Computed values

With DFT (r2SCAN), we obtain for La2MgPd2 (P4/mbm) a net spin moment of 0.0 Bohr magnetons per atom.
With DFT (r2SCAN), we obtain for Mg2NaRbH6 (P4/mmm) a formation energy ΔE_cp relative to the most competing phases of 21 meV per atom.
Calculations on Si: the Si(001) surface with 1 C, 1 Si, 1 Sn and 2 H added, structure fd0b9c with PBEsol yield an energy difference ΔE with respect to the starting configuration of -1.64 eV.
With hybrid DFT (HSE06), we obtain for Sc2CBr2 (P3m1) a theoretical E_g^dir of 1.96 eV.